Computed values

a Σ11(113) grain boundary in Rh with B in hole 1 / r²SCAN (CP2K, on a learned potential's structure, mesh ang: 40, transmission mesh ang: 220) / area-specific resistance 0.348 fΩ m²
Ru (112̄2) GB with V_Ru (loose site) / LDA (CP2K, on a learned potential's structure) / area-specific resistance 0.648 fΩ m²
Σ19 grain boundary in molybdenum with boundary plane (116) / r²SCAN (our DFT code, on a learned potential's structure) / area-specific resistance 0.82 fΩ m²
Σ9(114) molybdenum grain boundary containing an interstitial sulfur impurity at position 2 / r²SCAN (our DFT code, on a learned potential's structure, lead ang: 30, mesh ang: 28, transmission mesh ang: 130) / area-specific resistance 1.149 fΩ m²
(101̄4) GB in Ru with interstitial O at site 1 and with C and S substituting for Ru at the expanded and compressed sites, respectively / r²SCAN (CP2K, on a learned potential's structure) / area-specific resistance 0.942 fΩ m²
Σ9(221) copper grain boundary containing an interstitial sulfur impurity at position 3 / r²SCAN (CP2K, on a learned potential's structure, mesh ang: 28, transmission mesh ang: 130) / area-specific resistance 0.769 fΩ m²
Ru grain boundary on (101̄3) with interstitial hole 1 occupied by C / r²SCAN (our DFT code, on a learned potential's structure, mesh ang: 28, transmission mesh ang: 130) / area-specific resistance 0.383 fΩ m²
Ru grain boundary on (202̄3) with interstitial hole 1 occupied by O / LDA (CP2K, on a learned potential's structure, grid ry: 600, mesh ang: 28, transmission mesh ang: 130) / area-specific resistance 0.715 fΩ m²
Σ3(111) GB in Cu with interstitial O at site 3 in a 3× supercell / LDA (CP2K, on a learned potential's structure, mesh ang: 28, transmission mesh ang: 130) / area-specific resistance 1.643 fΩ m²
Cu Σ3(110) twist GB / r²SCAN (our DFT code, on a learned potential's structure, mesh ang: 28, transmission mesh ang: 130) / area-specific resistance 0.122 fΩ m²
Σ5(210) Cu grain boundary with C at interstitial site 2 and S at the loose substitutional site / LDA (SIESTA, on a learned potential's structure, single-ζ, mesh ang: 28, reach ang: 12, transmission mesh ang: 130) / area-specific resistance 0.813 fΩ m²
Ru (112̄3) grain boundary (structure 2) with S at interstitial site 1 / LDA (SIESTA, on a learned potential's structure, single-ζ, mesh ang: 45, transmission mesh ang: 260) / area-specific resistance 0.658 fΩ m²
a (10-11) grain boundary in Ru with B in hole 1, in a 2-fold cell / r²SCAN (CP2K, on a learned potential's structure, mesh ang: 28, transmission mesh ang: 130) / area-specific resistance 0.538 fΩ m²
Cu Σ17(410) GB with interstitial C at site 3 / r²SCAN (CP2K, on a learned potential's structure, mesh ang: 28, transmission mesh ang: 130) / area-specific resistance 0.519 fΩ m²
Σ = 19 (331) grain boundary in Ir with N inserted into cavity 1 / LDA (CP2K, on a learned potential's structure, grid ry: 600, mesh ang: 28, transmission mesh ang: 130) / area-specific resistance 0.744 fΩ m²
Rh Σ11(113) GB with C and H co-segregated to interstitial sites 1 and 2 respectively / r²SCAN (our DFT code, on a learned potential's structure, mesh ang: 28, transmission mesh ang: 130) / area-specific resistance 0.523 fΩ m²
a Σ19(331) grain boundary in Rh with O in hole 1 / r²SCAN (CP2K, on a learned potential's structure, mesh ang: 28, transmission mesh ang: 130) / area-specific resistance 0.594 fΩ m²